{"formula": "I3Br", "sg": "P-1", "case": "(1-10) surface", "xc": "r2SCAN+rVV10", "surface energy per unit area [J/m2]": 0.11}
{"formula": "half-Heusler TiRhSb", "sg": "F-43m", "case": "(110) surface", "xc": "r2SCAN+rVV10", "surface energy per unit area [J/m2]": 1.92}